The band of the Si-N stretch of NH2 bonded to Hf and Si (one mode per cell) at the reacting site after the step N-H* + Hf(NEtMe)4 → N-Hf(NEtMe)3* + HNEtMe on α-cristobalite SiO2(101) surface with 4.9 NH2/nm² (1.6 nm² cell) was studied in PBEsol (remark: such values missed their lab check in r2SCAN+rVV10; one of several forms of this termination; the product may have lower forms; less sure, as it couples to atoms that were held), where its harmonic frequency ω equals 783 cm-1.
The band of the Mo-Cl stretch of Cl bonded to Mo (one mode per cell) at the reacting site before the step MoO2Cl* → MoO2* + Cl* (earlier: MoO2Cl2 dissociates at its bond to Cl) on uncovered (111) face of iridium (1.0 nm² cell) was studied in r2SCAN+rVV10 (remark: such values missed their lab check in r2SCAN+rVV10), where its harmonic frequency ω equals 422 cm-1.
The band of the Si-H stretch of SiH2 bonded to N and O (the higher in wavenumber of 2 such; one mode per cell) at the reacting site before the step O-H* + O-SiH2(NHtBu)* → (O)2SiH2* + tBuNH2 (earlier: SiH2(NHtBu)2 binds at O-H and loses NHtBu as tBuNH2) on amorphous InGaZnO4 surface carrying 6.9 × 10¹⁴ OH/cm² (1.2 nm² cell) was studied in r2SCAN+rVV10 (remark: such values missed their lab check in r2SCAN+rVV10; one small patch, and a learned potential made the glass), where its harmonic frequency ω equals 2243 cm-1, its Morse estimate of the anharmonic vibrational wave number equals 2167 cm-1 and its harmonic wavenumber with deuterium substituted for hydrogen equals 1614 cm-1.
Within r²SCAN, aluminum incorporated on the lanthanum sublattice (Al_{La}) in hexagonal lanthanum oxide (charge -1, Cs but nearly C3v symmetry, local vibrational mode: the 3rd highest of 4, mostly of atoms other than the defect's Al) (remark: its lab check passed, but had no case like this) is found to have a harmonic frequency ω of 664 cm-1.
The band of the Ge-H stretch of GeH bonded to three Ge (5 modes per cell) at the reacting site before the step Ge-H* + Hf(NMe2)4 → Ge-Hf(NMe2)3* + HNMe2 on Ge(111), with one H on each top Ge atom (1.2 nm² cell) was studied in PBEsol, where its harmonic freq. (intensity-weighted avg.) equals 1990 cm-1.
Within HSE06 at r2SCAN's lattice, interstitial H next to interstitial H in HfO2 [Pca21] (charge -2, C1 symmetry, local vibrational mode: the 2nd highest of 6) is found to have a harmonic vibrational frequency (96-site supercell, single k-point) of 1612 cm-1.
The band of the Si-Si stretch of Si bonded to three C and Si (mixed with the motion of the slab's own bonds; one mode per cell) at the reacting site after the step SiMe3(NMe2) → SiMe3* + NMe2* on adsorbate-free Si(100) with tilted dimers in a p(2×2) arrangement (1.2 nm² cell) was studied in r2SCAN+rVV10 (remark: the product may have lower forms), where its harmonic frequency ω equals 455 cm-1 and its harmonic wavenumber with deuterium substituted for hydrogen equals 445 cm-1.
Within PBEsol, the band of the antisymmetric deformation of CH3 bonded to In (4 modes per cell) at the reacting site after the step InMe3 → InMe2* + Me* on bare Rh(111) (1.0 nm² cell) (remark: such values missed their lab check in r2SCAN+rVV10; the product may have lower forms) is found to have a harmonic freq. (intensity-weighted avg.) of 1360 cm-1.
Within r2SCAN+rVV10, a loss peak (mostly the O-H stretch of hydrogen-bonded OH bonded to two Al; the higher in wavenumber of 2 such) in the infrared difference spectrum (after less before, reacting groups only, field normal to the surface, 20 cm-1 line width) of the step O-H* + HfCl4 → O-HfCl3* + HCl on amorphous Al2O3 surface carrying 7.2 × 10¹⁴ OH/cm² (1.1 nm² cell) (remark: such values missed their lab check in r2SCAN+rVV10; one small patch, and a learned potential made the glass; other bonds also changed, which the equation doesn't show; the product may have lower forms) is found to have a harmonic frequency ω of 3563 cm-1.
Within PBEsol at r2SCAN's lattice, the boron–boron complex (B_{Si}–B_{Si}) in 4H-silicon carbide (4H polytype, charge 0, C1 symmetry, local vibrational mode: the 3rd highest of 4, mostly of atoms other than the defect's B and B, in a phonon gap) (remark: its lab check passed, but had no case like this) is found to have a harmonic frequency ω of 690 cm-1.
Within PBEsol, the band of the antisymmetric N-H stretch of NH2 bonded to Si (one mode per cell) at the reacting site before the step N-H* + N-Hf(NH2)3* → (N)2Hf(NH2)2* + NH3 (earlier: HfCl4 binds at N-H and loses Cl as HCl, then NH3 replaces the grafted group's Cl with NH2, releasing HCl (three times)) on β-Si3N4(0001) with 6.0 NH2 and 6.0 NH per nm² (1.5 nm² cell) (remark: such values missed their lab check in r2SCAN+rVV10) is found to have a harmonic frequency ω of 3495 cm-1.
Within r2SCAN+rVV10, a loss peak (mostly the C-H stretch of CH3 bonded to Ru and Si) in the infrared difference spectrum (after less before, reacting groups only, field normal to the surface, 20 cm-1 line width) of the step SiMe3* → SiMe2* + Me* (earlier: SiMe3(NMe2) dissociates at its bond to NMe2) on uncovered (0001) face of ruthenium (1.0 nm² cell) (remark: such values missed their lab check in r2SCAN+rVV10; the product may have lower forms) is found to have a harmonic frequency ω of 3027 cm-1.
Within r²SCAN, the magnesium–nitrogen complex (Mg_{Al}–N_{O}) in rhombohedral lanthanum aluminate [R-3c] (charge +4, C1 symmetry, local vibrational mode: the 3rd highest of 4 found about its light atoms, mostly of atoms other than the defect's N and Mg) (remark: its lab check passed, but had no case like this) is found to have a harmonic frequency ω of 823 cm-1 and a localised-mode wavenumber in the harmonic approximation for ¹⁵N rather than ¹⁴N on the defect's N site of 820 cm-1.
Within RPBE at r2SCAN's lattice, the carbon–gallium complex (C_{O}–Ga_{Zr}) in m-zirconia (charge +2, at a 3-fold site of O, C1 symmetry, local vibrational mode: the 2nd highest of 2, mainly a stretch of O-C) (remark: its lab check passed, but had no case like this) is found to have a harmonic frequency ω of 1161 cm-1.
The carbon–carbon complex (C_{S}–C_{S}) in tungstenite (tungsten disulfide) [P6_3/mmc] (2H polytype, at the measured lattice, charge -1, D3h symmetry, local vibrational mode: the 2nd highest of 5, shared by the defect's C and C, 2-fold degenerate) was studied in r²SCAN, where its harmonic frequency ω equals 690 cm-1, its ω_harm (reduced displacement set for functional comparison) equals 692 cm-1 and its harmonic LVM frequency ω of the doubly ¹³C-labeled defect (both ¹²C replaced) equals 663 cm-1.
The oxygen–oxygen complex (O_{Se}–O_{Se}) in 2H-tungsten diselenide (2H polytype, at the measured lattice, charge 0, D3h symmetry, local vibrational mode: the highest of 4, shared by the defect's O and O) was studied in RPBE, where its harmonic frequency ω equals 636 cm-1.
Within r²SCAN, Mg on Ti's site next to interstitial H in rutile TiO2 [P42/mnm] (charge -1, C1 symmetry, local vibrational mode: the 2nd highest of 2, a bend or wag of H across its bond to O) (remark: the perfect host has unstable modes in r2SCAN) is found to have a harmonic frequency ω of 1053 cm-1 and a harmonic vibrational frequency with ¹⁸O substituted for ¹⁶O at an O site 0.97 Å from the defect H atom of 1051 cm-1.
Within HSE06 at r2SCAN's lattice, the phosphorus–fluorine complex (P_{Si}–F_{i}) in zinc-blende Si0.5Ge0.5 (an ordered alloy, charge 0, Cs symmetry, local vibrational mode: the 3rd highest of 7, in a phonon gap) (remark: its lab check passed, but had no case like this) is found to have a harmonic vibrational frequency (64-site supercell, single k-point) of 337 cm-1.
Within r2SCAN+rVV10, a gain peak (mostly the Si-H stretch of SiH2 bonded to C and Si) in the infrared difference spectrum (after less before, reacting groups only, field normal to the surface, 20 cm-1 line width) of the step SiH3CH3(g) → SiH2CH3* + H* (at the two atoms of one dimer (bare Si and bare Si)) on adsorbate-free Si0.25Ge0.75(001)-2×1 (2.5 nm² cell) (remark: the product may have lower forms) is found to have a harmonic frequency ω of 2193 cm-1.
The nitrogen–hydrogen complex (N_{P}–H_{i}) in zinc-blende gallium phosphide [F-43m] (charge +1, C3v symmetry, local vibrational mode: the highest of 4, mainly a stretch of N-H) was studied in PBEsol at r2SCAN's lattice, where its harmonic vibrational frequency (64-site supercell, single k-point) equals 3238 cm-1.
The oxygen–selenium complex (O_{S}–Se_{S}) in molybdenite (molybdenum disulfide) [P6_3/mmc] (2H polytype, at the measured lattice, charge 0, C1 symmetry, local vibrational mode: the 3rd highest of 4) was studied in RPBE (remark: may lie within the host's longitudinal optical band), where its harmonic frequency ω equals 467 cm-1.
Within rev-vdW-DF2, the band of the up-and-down vibration of H bonded to three Mo (mixed with the in-plane vibration of H bonded to three Mo; one mode per cell) at the reacting site before the step SiH3* → SiH2* + H* (earlier: SiH4 dissociates at its bond to H) on bare Mo(110) (1.1 nm² cell) (remark: such values missed their lab check in r2SCAN+rVV10) is found to have a harmonic frequency ω of 1209 cm-1.
The boron–hydrogen complex (B_{Ga}–H_{i}) in cubic gallium arsenide (charge -1, C3v symmetry, local vibrational mode: the 2nd highest of 4, a bend or wag of H across its bond to B, 2-fold degenerate) was studied in HSE06 at r2SCAN's lattice, where its harmonic vibrational frequency (64-site supercell, single k-point) equals 1014 cm-1.
The boron–boron complex (B_{Mg}–B_{Mg}) in B1 magnesium oxide (charge -1, C2v symmetry, local vibrational mode: the 5th highest of 5, mostly of atoms other than the defect's B and B) was studied in r²SCAN (remark: its lab check passed, but had no case like this; may lie within the host's longitudinal optical band), where its harmonic frequency ω equals 722 cm-1.
The band of the Al-N stretch of NH2 bonded to Al (the higher in wavenumber of 2 such; one mode per cell) at the reacting site before the step N-H* + HfCl4 → N-HfCl3* + HCl on AlN(10-10) with 1 ML NH2 atop surface Al and 1 ML H atop surface N (one per site) (0.9 nm² cell) was studied in HSE06-D3(BJ) (remark: less sure, as it couples to atoms that were held), where its harmonic frequency ω equals 767 cm-1.
The nitrogen–vacancy complex (N_{O}–V_{O}) in tetragonal germanium dioxide (charge -1, C1 symmetry, local vibrational mode: the only one) was studied in PBEsol at r2SCAN's lattice (remark: its lab check passed, but had no case like this), where its harmonic frequency ω equals 948 cm-1.
Oxygen incorporated on the phosphorus sublattice (O_{P}) in zinc-blende indium phosphide [F-43m] (charge +1, Td symmetry, local vibrational mode: the only one, 3-fold degenerate, in a phonon gap) was studied in r²SCAN (remark: its lab check passed, but had no case like this), where its harmonic frequency ω equals 258 cm-1, its harmonic vibrational frequency (64-site supercell, single k-point) equals 256 cm-1 and its harmonic vibrational frequency with ¹⁸O substituted for ¹⁶O at the defect O atom equals 247 cm-1.